Computed values

At the MACE-MPA-0 (machine-learned potential) level, Li2IrI3Br3 (space group P1) (remark: doubtful: it includes the strain energy of another functional's geometry) shows a ΔH_mix relative to Li2IrBr6 (P-31m) and Li2IrI6 (P-31m) of -0.89 meV/atom.